Simulation summary

Calculations on Mn on Nb's site in NbB2 (P6/mmm) with optB86b-vdW on r2SCAN geometries (remark: not checked against measurements) yield a solution energy (against bulk Mn and bulk Nb) of 1.50 eV.
With PBEsol on r2SCAN geometries, we obtain for Bi on Ni's site in Ni3Si (Pm-3m) (rich limits set by the pure elements or spontaneous vacancies, ignoring other compounds) (remark: not checked against measurements) a solution energy (Ni-rich, Bi from bulk Bi) of 4.03 eV and a solution energy (Si-rich, Bi from bulk Bi) of 3.33 eV.
Calculations on La on Al's site in Ni2Al3 (P-3m1) (the lowest of the inequivalent sites) with r2SCAN (remark: not checked against measurements) yield a solution energy (against bulk La and bulk Al) of 2.73 eV.
Calculations on Os on Si's site in Pd2Si (P-62m) (the lowest of the inequivalent sites) with RPBE on r2SCAN geometries (remark: not checked against measurements) yield a solution energy (against bulk Os and bulk Si) of 3.93 eV.
With r2SCAN, we obtain for the S_i defect in cubic W (tungsten) (Pm-3n) (ground-state configuration, S adjacent to 5 W, S2 gas as the S reservoir) (remark: not checked against measurements) a solution energy (without zero-point energy) of 3.40 eV and a solution energy (with zero-point energy) of 3.46 eV.
Calculations on an additional titanium atom in the amorphous In2O3 matrix (charge state +4, EF at midgap, averaged over the lowest-energy site of each cell) with DD-PBE0 on r2SCAN geometries (remark: not checked against measurements; a learned potential made the glass) yield a solution energy (against a free Ti atom) of -14.77 eV.
With r2SCAN, we obtain for the Sn_Si defect in orthorhombic TiSi (titanium monosilicide) (Pnma) (chemical potentials bounded by the elemental phases or spontaneous vacancy formation, competing compounds not considered) (remark: not checked against measurements) a solution energy (Ti-rich, Sn from bulk Sn) of 0.32 eV and a solution energy (Si-rich, Sn from bulk Sn) of 1.93 eV.
Calculations on an extra antimony atom in sp² amorphous BN (charge state +3, EF at midgap, averaged over the lowest-energy site of each cell) with r2SCAN (remark: not checked against measurements; the glass is a bond-switching model; the glass settled further in some cells) yield a solution energy (against bulk Sb) of 4.49 eV and a solution energy (against a free Sb atom) of 1.95 eV.
Calculations on Pd on Zr's site in ZrB2 (P6/mmm) with PBEsol on r2SCAN geometries (remark: not checked against measurements; may not be converged with the cell's size) yield a solution energy (against bulk Pd and bulk Zr) of 5.09 eV.
With r2SCAN+rVV10 on rescaled r2SCAN geometries, we obtain for nitrogen trapped by the carbon vacancy in trigonal Ta2C (tantalum hemicarbide) (P-3m1) (N coordinated by 6 Ta, vacancy formation energy included, N referenced to N2 gas and removed C to elemental C) (remark: not checked against measurements) a solution energy (without zero-point energy) of -0.93 eV and a solution energy (with zero-point energy from r2SCAN) of -0.91 eV.
With r2SCAN, we obtain for the Ga_Si defect in cubic NiSi2 (nickel disilicide) (Fm-3m) (remark: not checked against measurements) a solution energy (against bulk Ga and bulk Si) of -0.37 eV.
Calculations on the Ag_Ti defect in hexagonal Ti2AlN (P6_3/mmc) with PBEsol on r2SCAN geometries (remark: not checked against measurements) yield a solution energy (against bulk Ag and bulk Ti) of 3.36 eV.
With PBEsol on rescaled r2SCAN geometries, we obtain for the Ar_i defect in tetragonal TiAl3 (titanium trialuminide) (I4/mmm) (Ar replaces Al and the displaced Al goes off-lattice (lowest-energy site), 4 Ti/8 Al neighbours, vs. Ar gas) (remark: not checked against measurements; the lowest interstitial has a host atom off its site, which may take a high barrier to reach; in the undisturbed crystal it would dissolve less, bind to vacancies much more strongly and perhaps move faster) a solution energy (without zero-point energy) of 8.08 eV and a solution energy (with zero-point energy from r2SCAN) of 8.10 eV.
Calculations on an extra Ga atom in amorphous Al3O3N (charge +1, Fermi level at mid-gap, mean over cells' lowest sites) with r2SCAN+rVV10 on r2SCAN geometries (remark: not checked against measurements; a learned potential made the glass) yield a solution energy (against bulk Ga) of 1.18 eV and a solution energy (against a free Ga atom) of -1.85 eV.
Calculations on an extra Mo atom in amorphous GeS2 (charge +3, Fermi level at mid-gap, mean over cells' lowest sites) with r2SCAN+rVV10 on r2SCAN geometries (remark: not checked against measurements; a learned potential made the glass; the guest binds to a flaw of the glass in some cells) yield a solution energy (against bulk Mo) of 2.29 eV and a solution energy (against a free Mo atom) of -3.70 eV.
With PBEsol on r2SCAN geometries, we obtain for the Ge_W defect in tetragonal WSi2 (tungsten disilicide) (I4/mmm) (chemical potentials bounded by the elemental phases or spontaneous vacancy formation, competing compounds not considered) (remark: not checked against measurements; may not be converged with the cell's size) a solution energy (W-rich, Ge from bulk Ge) of 5.24 eV and a solution energy (Si-rich, Ge from bulk Ge) of 3.90 eV.
With r2SCAN, we obtain for Rh on W's site in WC (P-6m2) (rich limits set by the pure elements or spontaneous vacancies, ignoring other compounds) (remark: not checked against measurements) a solution energy (W-rich, Rh from bulk Rh) of 2.18 eV and a solution energy (C-rich, Rh from bulk Rh) of 1.72 eV.
With r2SCAN, we obtain for the Cd_Mo defect in hexagonal MoP (molybdenum phosphide) (P-6m2) (remark: not checked against measurements) a solution energy (against bulk Cd and bulk Mo) of 3.70 eV.
Calculations on phosphorus trapped by the hafnium vacancy in cubic HfN (hafnium mononitride) (Fm-3m) (P coordinated by 1 N, vacancy formation energy included, P referenced to P2 gas and removed Hf to elemental Hf) with PBEsol on rescaled r2SCAN geometries (remark: not checked against measurements) yield a solution energy (without zero-point energy) of 4.52 eV and a solution energy (with zero-point energy from r2SCAN) of 4.56 eV.
With r2SCAN+rVV10 on r2SCAN geometries, we obtain for an additional zinc atom in the amorphous HfO2 matrix (charge state +2, EF at midgap, averaged over the lowest-energy site of each cell) (remark: not checked against measurements; a learned potential made the glass; the glass settled further in some cells) a solution energy (against bulk Zn) of -0.45 eV and a solution energy (against a free Zn atom) of -2.13 eV.
With r2SCAN+rVV10 on rescaled r2SCAN geometries, we obtain for boron trapped by the niobium vacancy in tetragonal Nb4N3 (I4/mmm) (the lowest of the inequivalent Nb sites, B next to 5 Nb, including the vacancy's formation, B taken from α-rhombohedral B, removed Nb referred to the pure element) (remark: not checked against measurements; a site further from the vacancy may bind it more) a solution energy (without zero-point energy) of 1.00 eV.
With optB86b-vdW on r2SCAN geometries, we obtain for the Na_Mo defect in cubic Mo3Si (trimolybdenum silicide) (Pm-3n) (remark: not checked against measurements) a solution energy (against bulk Na and bulk Mo) of 3.28 eV.
Calculations on one triplet O2 molecule in vitreous GeO2 (most stable site in a single supercell, center 3.15 Å from the nearest unperturbed host atom, shortest guest–host distance d(O–O) = 3.05 Å) with PBE0-D3(BJ) on r2SCAN+rVV10 geometries (remark: not checked against measurements; a learned potential made the glass; the search can miss sites where the gas takes an electron or reacts) yield a solution energy (from the free gas, negative if bound) of -0.24 eV.
Calculations on an additional antimony atom in the amorphous W39Si23N38 matrix (geometry-optimized from the largest cavities, site average) with PBEsol on r2SCAN geometries (remark: not checked against measurements; a learned potential made the glass; the glass settled further at some sites) yield a solution energy (against bulk Sb) of 0.96 eV.